Task: estimate the HSE06 result for NiPtBi2(10-10) [P-3m1] (11.1 Å film).
Answer: work function Φ 4.20 eV

Task: estimate the MACE-MPA-0 (machine-learned potential) result for Ti2Pt2Pd(100) [P4/mbm] (10.9 Å film).
Answer: E_surf 1.98 J m-2

Task: estimate the r2SCAN result for a neutral vacancy on the tungsten sublattice in WSiC2 [R3m] (28-atom cell, from the pure elements).
Answer: E_f 2.34 eV

Q: What does r2SCAN give for the (001) surface of Ti4Pd4Zn [I4/mmm] (3.8 Å film)?
A: The work function Φ is 3.92 eV.

Task: estimate the r2SCAN result for CsLaTe2(11-20) [R3m] (7.0 Å film).
Answer: E_surf 0.46 J m-2

Task: estimate the SG4 result for VWTaC3(11-20) [P3m1] (9.2 Å film).
Answer: density of states N(E) averaged over approximately EF ± 0.2 eV 0.431 states/eV per atom

Task: estimate the PET-OMat-S (machine-learned potential) result for MgZrPdZn(110) [F-43m] (13.7 Å film).
Answer: E_surf 1.30 J m-2

Q: What does PBEsol+D3(BJ) give for LaSO(110) [Cmce] (10.7 Å film)?
A: The IP is 3.53 eV.